trigonal ScSe2Y [P-3m1, no. 164]
functional: r2SCAN+SOC
average DOS within approximately ±0.2 eV of the Fermi level: 0.585 states/eV per atom
average electron speed at the Fermi level: 4.030 10⁵ m/s

tetragonal K2NaNbO4 [I-4, no. 82], Sr_K defect (site 2 of 2), 1 in 10
functional: HSE06 hybrid DFT
remark: doubtful: it includes the strain energy of another functional's geometry
substitution energy: 0.35 eV

trigonal Al3Ir2 [P-3m1, no. 164], neutral Kr_i defect, 45-atom cell
functional: r2SCAN meta-GGA
maximum change in position of a host atom: 2.965 Å

cubic LaPdSi [P2_13, no. 198], Y_La defect, 1 in 8
functional: HSE06 hybrid DFT
substitution energy: 0.12 eV

Sr6SiGeN6 [R3]
functional: rMGGAC
calculated band gap: 0.48 eV

orthorhombic Al3GaSb4 [Pmm2, no. 25], Te_Sb defect (next to 3 Al and 1 Ga), 1 in 16
functional: GGA-PBEsol
substitution energy: 0.46 eV

FeGe2, (100)-oriented slab, about 9 Å thick, with Si for the outermost Ge
functional: GGA-PBEsol
magnetic moment: 0.36 μB/atom

yttrium aluminum garnet (Al5O12Y3), Zr_Y defect, 1 in 12
functional: r2SCAN+rVV10
total magnetization of the cell: 1 Bohr magnetons
largest single-site spin moment (m_max): 0.451 Bohr magnetons

monoclinic O14PbSrTi6 [Pm, no. 6]
functional: evGW0@PBEsol
optical absorption threshold at 10 per micron: 5.683 eV
R(589 nm): 13.41 %
index of refraction at 589 nm: 2.156
Im(ñ) at 589 nm: 0.000
index of refraction at 193 nm: 3.207
Im(ñ) at 193 nm: 1.073

orthorhombic Cd4HgSSe4 [Imm2, no. 44]
functional: GGA-PBEsol
ΔE_f: -0.50 eV/atom

hexagonal PtRu3 [P6_3/mmc, no. 194], Ag_Ru defect, 1 in 18
functional: GGA-PBEsol
substitution energy: 1.27 eV

monoclinic IrPd4Pt5Si5 [C2, no. 5], middle pair
functional: MACE-MPA-0 (machine-learned potential)
remark: doubtful: the cells may differ in a second way, such as a distortion that only some of them made, so their differences needn't come from the stated change
pair interaction energy E_int (negative values indicate attraction): 0.158 eV

trigonal BiC8Ga8Ta15 [P3m1, no. 156]
functional: GGA-PBEsol
average DOS within approximately ±0.4 eV of the Fermi level: 0.361 states/eV per atom

orthorhombic Cu2GeTe3 [Cmc2_1, no. 36]
functional: GGA-PBEsol
mean atomic volume: 26.2 Å³/atom

tetragonal BaCa2Mg [P4/mmm, no. 123], Cu_Mg defect, 1 in 8
functional: PET-MAD-S 1.6 (machine-learned potential)
substitution energy: 0.52 eV

cubic Co7Fe [Fm-3m, no. 225], Ru_Fe defect, 1 in 4
functional: r2SCAN meta-GGA
remark: doubtful
total magnetization of the cell: 61.26 Bohr magnetons

monoclinic Hf4MgS8 [C2/m, no. 12], neutral V_S defect (site 1 of 3), 26-atom cell
functional: HSE06 hybrid DFT
average DOS within approximately ±0.4 eV of the Fermi level: 0.318 states/eV per atom

alpha-Na3S4Sb(100), 10.6 Å film
functional: GGA-PBEsol
E_surf: 0.27 J/m^2

tetragonal GaTiZnZr(100) [I-4m2, no. 119], 4.1 Å film
functional: HSE06 hybrid DFT
average DOS within approximately ±0.2 eV of the Fermi level: 1.110 states/eV per atom

tetragonal FeGaMn [I4mm, no. 107]
functional: GGA-PBEsol
mean atomic volume: 11.3 Å³/atom

monoclinic CrKO2 [C2/m, no. 12], Pt_Cr defect, 1 in 8
functional: HSE06 hybrid DFT
calculated largest energy gap near the Fermi level: 2.606 eV
calculated HOMO-LUMO energy gap ΔE_HL: 2.606 eV
largest single-site spin moment (m_max): 2.886 Bohr magnetons

cubic AsCu3S4 [P-43m, no. 215], C_S defect, 1 in 16
functional: r2SCAN meta-GGA
a: 5.207 Å
average distance from the dopant site to its 4 nearest neighbors: 1.913 Å
relative change in volume per atom: -2.813 %

orthorhombic CdHg2SeTe2(100) [Cmc2_1, no. 36], 6.7 Å film
functional: GGA-PBEsol
electron affinity: 4.12 eV

tetragonal Ga5Hf2(100) [P4/mbm, no. 127], 14.0 Å film
functional: r2SCAN meta-GGA
remark: doubtful: it includes the strain energy of another functional's geometry
E_surf: 1.56 J/m^2